Simulation summary

Formula  Space group  Case  Functional  Remark  Result  measured
beta-lithium aluminide(110) surface  -  film 11.2 angstroms in thickness  DFT (PBEsol)  -  DOS near E_F (about ±0.2 eV) 0.238 states/eV per atom  -
AlNiReLu(110) surface  F-43m, No. 216  film 4.4 angstroms in thickness  PBE+rVV10L  -  DOS near E_F (about ±0.2 eV) 0.941 states/eV per atom  -
TiCrCN(110) surface  P4/mmm, No. 123  film 8.3 angstroms in thickness  DFT-LDA  doubtful  surface energy 1.41 J/m2  -
Rh2Y  Fd-3m, No. 227  La substitutional on Y (LaY), La doping level: 12.5%  r2SCAN meta-GGA  -  DOS near E_F (about ±0.4 eV) 0.665 states/eV per atom  -
NiVSi(110) surface  F-43m, No. 216  film 3.8 angstroms in thickness  DFT (PBEsol)  -  surface energy 2.25 J/m2  -
Sn2GeSeTe2(11-20) surface  P3m1, No. 156  film 8.7 angstroms in thickness  HSE06@PBE  -  E_vac − E_VBM 4.95 eV  -
SiGeN2O  P21, No. 4  In substitutional on Ge (InGe), 1 out of 6  PET-OMat-S (machine-learned potential)  -  ΔE_sub 1.93 eV  -
Sn2GaAgO6  R3, No. 146  neutral antisite Ga on the Ag sublattice (GaAg), supercell size: 40 atoms  DFT (PBEsol)  doubtful: the average over energy may be far from the value at the Fermi level itself, and can even change the other way  DOS near E_F (about ±0.4 eV) 0.066 states/eV per atom  -
GeSi3  P3m1, No. 156  neutral antisite Ge on the Si sublattice (GeSi) (next to 1 Ge and 3 Si), -1.5% biaxial (0001) strain, 36-atom supercell, Si-rich conditions  DFT (PBE)  -  defect formation enthalpy ΔH_f -0.08 eV  -
Ge5Sn  I-4m2, No. 119  -  DFT (PBEsol)  -  formation energy per atom 0.03 eV atom⁻¹  -
Hf2Zr2CN3  P-3m1  neutral Zr vacancy, 32-atom cell  DFT (PBE)  -  DOS near E_F (about ±0.4 eV) 0.254 states/eV per atom  -
Ca8SrBa  P4/m, No. 83  -  DFT (PBE)  doubtful: it includes the strain energy of another functional's geometry  E_mix (ref. SrCa4 and BaCa4, both I4/m) 1.109 meV per atom  -
Mo2NbWTa2C3N3  Cm, No. 8  -  r2SCAN meta-GGA  -  DOS near E_F (about ±0.4 eV) 0.245 states/eV per atom; E_mix (ref. Ta2WNb3C3N3 and Ta2WMo3C3N3, both P31m) -19.50 meV per atom  -
Ni2CeGe2(100) surface  I4/mmm, No. 139  film 8.2 angstroms in thickness  DFT (PBEsol)  -  mean nearest-neighbour distance 2.437 angstrom; slab thickness d between the centres of the outermost atoms 6.607 angstrom; minimum nearest-neighbour distance 2.323 angstrom  -
Al8RuTaTi2  Amm2, No. 38  neutral antisite Ta on the Ti sublattice (TaTi) (site 2 of 2), supercell size: 36 atoms  r2SCAN meta-GGA  -  DOS near E_F (about ±0.4 eV) 0.458 states/eV per atom  -
Li2CS3  C2/c, No. 15  -  DFT (PBEsol)  -  effective mass of electrons 0.85 m_e  -
Al  Fm-3m  (110) surface, 5.7 Å film  DFT (PBEsol)  -  surface energy 1.09 J/m2  Al (Fm-3m): mean surface energy 1.12 J/m²
L21 CrCo2Si  -  Sn substitutional on Si (SnSi), 1 out of 8  r2SCAN meta-GGA  doubtful: the average over energy may be far from the value at the Fermi level itself, and can even change the other way  spin polarisation near the Fermi level 96.60 %  -
β-Ge3N4  P63/m  (0001) surface, 6.2 Å film  DFT (PBE)  -  E_vac − E_VBM 6.19 eV  -
AlBiGaScO6  R3, No. 146  -  DFT (PBE)  -  calculated band gap 3.07 eV  -
ZnCdSe2(11-20) surface  P3m1, No. 156  film 8.3 angstroms in thickness  vdW-DF2  -  surface energy 0.31 J/m2  -
Cd3ZnO4  P-43m, No. 215  -  MACE-MPA-0 (machine-learned potential)  -  formation energy per atom -1.23 eV atom⁻¹  -
ZrS2 (zirconium(IV) sulfide)  P-3m1, No. 164  2D slab, 1 monolayer  DFT-LDA  -  electron affinity (EA) 5.54 eV  -
Pt2GeSi  P21/m, No. 11  As substitutional on Si (AsSi), 1 out of 8  DFT (PBEsol)  -  a 5.682 angstrom; b lattice parameter 3.667 angstrom; c-axis lattice parameter 6.031 angstrom; average bond length at the dopant site (8 nearest neighbors) 2.698 angstrom; ΔV/V (per-atom volumes) 0.986 %  -
C1b AuMnSb  -  Fe substitutional on Mn (FeMn), 1 out of 8  PET-OMat-S (machine-learned potential)  not the ground state  ΔE_sub 0.99 eV  -
GaRhLi2  I-4m2, No. 119  neutral antisite Rh on the Ga sublattice (RhGa), referenced to the elemental phases, 32 atoms per supercell, biaxial ε_∥ = -3% in (001)  SevenNet-0 (machine-learned potential)  -  defect formation enthalpy ΔH_f 1.78 eV  -
Hf5ZrN6  C2/m  (100) surface, 9.7 Å film  DFT (PBE)  -  surface energy 2.69 J/m2  -
PbFCl  Pmmn, No. 59  neutral missing Cl atom (VCl), (100)-oriented, in-plane biaxial strain of -2%, supercell size 24 atoms  DFT-LDA  -  net spin magnetisation per cell 0.973 Bohr magnetons; largest atomic spin magnetic moment 0.089 Bohr magnetons  -
Al5CoW2  P4/mmm, No. 123  -  DFT (PBEsol)  -  a 3.736 angstrom; c-axis lattice parameter 8.175 angstrom  -
Si9Ge3N16  P1  neutral N vacancy (site 8 of 16), 28-atom cell, from the pure elements  revTPSS  doubtful: it includes the strain energy of another functional's geometry  defect formation enthalpy ΔH_f 5.29 eV  -
sulvanite-type copper tantalum selenide  -  neutral antisite Cu on the Ta sublattice (CuTa), relative to the pure elements, supercell of 32 atoms  r2SCAN meta-GGA  -  defect formation enthalpy ΔH_f 4.30 eV  -
BeNaSb  P63/mmc, No. 194  B substitutional on Be (BBe), doped at 1 in 8, biaxially strained by -1.6% in the (0001) plane  r2SCAN meta-GGA  -  largest atomic spin magnetic moment 0.253 Bohr magnetons  -